Calculated properties

[DFT (r2SCAN)] PdNi6 in No. 166, (11-20) face, 3.8 Å thick film: work function = 4.4 eV
[DFT (PBEsol)] LaHfGe3 in No. 194, (11-20) face, 9.6 Å thick film: work function = 4.1 eV
[r2SCAN+SOC] Ag5Al in No. 164, (10-10) face, 10.0 Å thick film: work function = 4.2 eV
[DFT (r2SCAN)] BaSrPtGe in No. 160, (11-20) face, 11.0 Å thick film: work function = 2.7 eV
[MS1] YNb2Ru3 in No. 123, (110) face, 8.9 Å thick film: work function = 3.9 eV
[DFT (PBEsol)] Ta2Nb2CrN5 in No. 107, (110) face, 8.6 Å thick film (remark: not the ground state): work function = 3.2 eV
[MS0] Y3MnAl3Ge2 in P-62m, (10-10) surface, 17.9 Å film (remark: not the ground state): work function = 2.9 eV
[DFT (PBEsol)] Zr4C3P in No. 166, (11-20) face, 8.4 Å thick film: work function = 3.7 eV
[DFT (r2SCAN)] NiAu4Zn3 in No. 123, (110) face, 4.4 Å thick film: work function = 4.7 eV
[DFT (PBEsol)] YRhZn, (10-10) surface slab, ~12 Å thick, indexed on the ordered crystal's axes, outermost Rh replaced by Co: work function = 3.1 eV
[DFT (r2SCAN)] CaMg2Cu2, (010) surface slab, around 9 Å in thickness, indices relative to the ordered structure's axes: work function = 3.4 eV
[optB88-vdW] HfV6Sn6 in No. 191, (10-11) face, 4.1 Å thick film: work function = 4.5 eV
[SG4] Pt2Sn5, (10-11) surface slab, thickness ≈ 8 Å, Ga substituted for the outermost Sn: work function = 4.1 eV
[HSE03] MgYPdAg in F-43m, (110) surface, 21.6 Å film: work function = 3.3 eV
[DFT (r2SCAN)] TiTaNb2N4 in P4mm, (110) surface, 4.3 Å film: work function = 2.8 eV
[r2SCAN+rVV10] Mn3N2 in R-3c, (0001) surface, 9.1 Å film: work function = 4.9 eV